| Compound | Space group | System | Functional | Result |
|---|---|---|---|---|
| Li2HfMoO6 | C2 | -0.8% biaxial strain in the (010) plane | PET-OMAD-S (machine-learned potential) | strain-induced change in total energy 0.581 meV atom⁻¹; mean in-plane normal stress in the tension-positive convention -0.971 GPa |
| NiAs-type CrTe | - | [1-100]–[0001] shear strain: +3.6% | PET-OMat-S (machine-learned potential) | strain-induced change in total energy 2.467 meV atom⁻¹; shear stress σs 0.951 GPa |
| ordered Mg0.75Zn0.25O | R-3m | -1% [11-20] uniaxial strain | DFT-PBE | strain-induced change in total energy 0.800 meV atom⁻¹; uniaxial stress σ (positive in tension) -2.625 GPa |
| Ga6P5As | Pmm2 | +1.6% biaxial (100) strain at constant perpendicular cell length | MACE-MPA-0 (machine-learned potential) | strain-induced change in total energy 6.306 meV atom⁻¹; mean in-plane normal stress in the tension-positive convention 2.871 GPa |
| hexagonal La2O3 | - | -4.5% equibiaxial strain in (11-20) | DFT-PBEsol | strain-induced change in total energy 33.72 meV atom⁻¹; mean in-plane normal stress in the tension-positive convention -7.669 GPa |
| ordered Sn0.25Si0.75 | R3m | +3% [0001] uniaxial strain, lateral dimensions fixed | SCAN | strain-induced change in total energy 10.71 meV atom⁻¹; uniaxial stress σ (positive in tension) 4.827 GPa |
| In3As2Sb | P3m1 | +1.5% uniaxial strain along [11-20], other dimensions held | PET-OMat-S (machine-learned potential) | strain-induced change in total energy 1.511 meV atom⁻¹; uniaxial stress σ (positive in tension) 1.056 GPa |
| SrCaRu2O6 | I-42m | -2.4% biaxial strain in the (001) plane, other dimensions held | MACE-MPA-0 (machine-learned potential) | strain-induced change in total energy 15.31 meV atom⁻¹; mean in-plane normal stress in the tension-positive convention -8.922 GPa |